formula, case, method, remark, result
CH on Al-terminated θ-CuAl2(001) with 5.5 preadsorbed N atoms per nm², 1.46 nm² cell, rev-vdW-DF2, the surface itself rearranges, net atoms-in-molecules (AIM) charge of the adsorbate -2.07 e; ΔWF on adsorption -0.62 eV; highest harmonic vibrational frequency of the adsorbate 2928 cm^-1
C2H4 adsorbed on an amorphous HfO2 surface carrying 6.7 F per nm², "coverage 0.84 per nm², intact", r²SCAN+rVV10, "one small patch, and a learned potential made the glass; the surface is metastable, as it has a lower form", net QTAIM charge of the adsorbate 0.08 e; ΔE_vac on adsorption -0.32 eV
cyclo[C(O)CH2CH2CHCHCH2CH2CH](ads) on Pt(111), -, rev-vdW-DF2, -, net atoms-in-molecules (AIM) charge of the adsorbate -0.01 e; adsorption-induced work function shift Δφ for a surface area of 1.29 nm² per adsorbate -1.36 eV; highest harmonic vibrational frequency of the adsorbate 3038 cm^-1
CCO on CHC-precovered Rh(211) (3.7 CHC/nm²), 1.07 nm² cell, rev-vdW-DF2, -, net atoms-in-molecules (AIM) charge of the adsorbate -0.47 e; ΔWF on adsorption 0.30 eV; highest harmonic vibrational frequency of the adsorbate 1847 cm^-1
OOH on PF3-precovered Mo(110) (3.6 PF3/nm²), 1.12 nm² cell, rev-vdW-DF2, "only a state on top of the layer, and a chemisorbed one may have been missed", net atoms-in-molecules (AIM) charge of the adsorbate 0.00 e; ΔWF on adsorption 0.38 eV; highest harmonic vibrational frequency of the adsorbate 3398 cm^-1
CO adsorbed on the mixed aluminum/cobalt-terminated (110) face of CoAl already carrying 13.2 aluminum adatoms per square nanometer, 0.91 nm² cell, rev-vdW-DF2, -, net atoms-in-molecules (AIM) charge of the adsorbate -2.46 e; ΔWF on adsorption -0.03 eV; highest harmonic vibrational frequency of the adsorbate 767 cm^-1
CH3OH adsorbed on Ru(0001) precovered with 5.9 C2H5 per nm², 1.02 nm² cell, rev-vdW-DF2, -, net atoms-in-molecules (AIM) charge of the adsorbate -0.02 e; ΔWF on adsorption 0.00 eV; highest harmonic vibrational frequency of the adsorbate 3598 cm^-1
SiH4 adsorbed on Si-terminated C54-TiSi2(111) precovered with 3.9 (Cp) per nm², 1.82 nm² cell, rev-vdW-DF2, the layer has a lower arrangement that the search missed, net atoms-in-molecules (AIM) charge of the adsorbate 0.00 e; ΔWF on adsorption 0.01 eV; highest harmonic vibrational frequency of the adsorbate 2190 cm^-1
Hf(CpH)CpCl adsorbed on Hf/N-terminated HfN(100), -, rev-vdW-DF2, -, net atoms-in-molecules (AIM) charge of the adsorbate -0.62 e; adsorption-induced work function shift Δφ for a surface area of 1.54 nm² per adsorbate 0.21 eV; highest harmonic vibrational frequency of the adsorbate 3155 cm^-1
Ir(cyclo[C(CH2)CHCHCHCH]) adsorbed on Ir(211) precovered with 3.7 O per nm², 1.09 nm² cell, rev-vdW-DF2, -, net atoms-in-molecules (AIM) charge of the adsorbate 0.33 e; ΔWF on adsorption -1.22 eV; highest harmonic vibrational frequency of the adsorbate 3155 cm^-1
Ru(CO)5 adsorbed on Al-terminated RuAl(100) precovered with 6.2 CO per nm², 1.61 nm² cell, rev-vdW-DF2, -, net atoms-in-molecules (AIM) charge of the adsorbate -3.93 e; ΔWF on adsorption 0.37 eV; highest harmonic vibrational frequency of the adsorbate 2036 cm^-1
MoCl5 adsorbed on the clean Ti(0001) surface, "coverage 0.84 per nm², intact", r²SCAN+rVV10, "the slab's magnetism is unchecked; the slab's magnetism is probably much exaggerated; at best metastable, as a reacted form is lower in r2SCAN+rVV10; some Bader basins are ill defined", net QTAIM charge of the adsorbate -3.11 e
atomic Cl adsorbed on Si-terminated tetragonal WSi2(112) precovered with 14.5 O per nm², 1.24 nm² cell, rev-vdW-DF2, "the surface itself rearranges; the layer rearranges into a higher form than its reference, and a lower one may exist; the layer has a lower arrangement that the search missed; may include a further rebuilding of the surface", net atoms-in-molecules (AIM) charge of the adsorbate -0.73 e; ΔWF on adsorption -0.11 eV; highest harmonic vibrational frequency of the adsorbate 386 cm^-1
OH adsorbed on bare monoclinic WO3(001), "coverage 0.92 per nm², intact", r²SCAN+rVV10, -, net QTAIM charge of the adsorbate -0.10 e; ΔE_vac on adsorption -0.08 eV; size of the Hirshfeld-partitioned spin moment on the adsorbed species 0.75 μB
SiH(NMe2)3 adsorbed on bare bixbyite In2O3(111), "coverage 0.56 per nm², intact", r²SCAN+rVV10, "at best metastable, as a reacted form is lower in r2SCAN+rVV10", net QTAIM charge of the adsorbate 0.15 e; ΔE_vac on adsorption -1.12 eV
Ni(iPr-dad)2 adsorbed on Al/Ni-terminated NiAl(110) precovered with 4.9 C2H5 per nm², "1.64 nm² cell, iPr-dad: 1,4-diisopropyl-1,4-diazabutadiene", rev-vdW-DF2, -, net atoms-in-molecules (AIM) charge of the adsorbate 0.11 e; ΔWF on adsorption -0.41 eV; highest harmonic vibrational frequency of the adsorbate 3110 cm^-1
O adatom on Si-terminated IrSi(011) (b < a < c setting) with 2.5 OH nm⁻² preadsorbed, 1.57 nm² cell, rev-vdW-DF2, -, net atoms-in-molecules (AIM) charge of the adsorbate -1.29 e; ΔWF on adsorption 0.31 eV; highest harmonic vibrational frequency of the adsorbate 702 cm^-1
perfluorobutadiene adsorbate on clean Ta(110), "coverage 0.81 per nm², intact", r²SCAN+rVV10, "at best metastable, as a reacted form is lower in r2SCAN+rVV10", "net QTAIM charge of the adsorbate -0.14 e; adsorbate-induced work-function shift, Δφ -0.55 eV"
AlCl3 adsorbed on Al/Sc-terminated Al3Sc(111) precovered with 16.4 Al per nm², 1.16 nm² cell, rev-vdW-DF2, the surface itself rearranges; an adsorbed state may be short-lived, net atoms-in-molecules (AIM) charge of the adsorbate -1.24 e; ΔWF on adsorption 0.31 eV; highest harmonic vibrational frequency of the adsorbate 321 cm^-1
HfBr2* on Si-terminated HfSi(210) (cell axes b < c < a), -, rev-vdW-DF2, -, net atoms-in-molecules (AIM) charge of the adsorbate 0.03 e; adsorption-induced work function shift Δφ for a surface area of 1.07 nm² per adsorbate -0.11 eV; highest harmonic vibrational frequency of the adsorbate 214 cm^-1
"SiH3CH3/NbSi2(10-12) (Si termination, N(CH3)2 precoverage 3.9 nm⁻²)", 1.53 nm² cell, rev-vdW-DF2, an adsorbed state may be short-lived, net atoms-in-molecules (AIM) charge of the adsorbate 0.00 e; ΔWF on adsorption 0.00 eV; highest harmonic vibrational frequency of the adsorbate 3025 cm^-1
"SiMe3Cl adsorbed on fluorinated α-Al2O3(0001), with 5.1 terminal F and 5.1 bridging F per nm²", "coverage 0.73 per nm², intact", r²SCAN+rVV10, -, net QTAIM charge of the adsorbate 0.07 e; ΔE_vac on adsorption -1.60 eV
"OH/a-Si3N4 (4.3 F nm⁻², 4.3 NH nm⁻²)", "coverage 0.86 per nm², intact", r²SCAN+rVV10, "one small patch, and a learned potential made the glass; the surface is metastable, as it has a lower form; a bond of the surface opens", net QTAIM charge of the adsorbate -0.82 e; ΔE_vac on adsorption 0.00 eV; size of the Hirshfeld-partitioned spin moment on the adsorbed species 0.00 μB
"SiH2Cl* on Ni/Si-terminated NiSi(111) bearing 1.9 pre-adsorbed N,N′-dimethylacetamidinate (Me-amd) ligands per nm²", "1.54 nm² cell, Me-amd: N,N'-dimethylacetamidinate", rev-vdW-DF2, "the layer rearranges into a higher form than its reference, and a lower one may exist; the search may have missed a lower arrangement of the layer", net atoms-in-molecules (AIM) charge of the adsorbate -0.32 e; ΔWF on adsorption -0.21 eV; highest harmonic vibrational frequency of the adsorbate 2113 cm^-1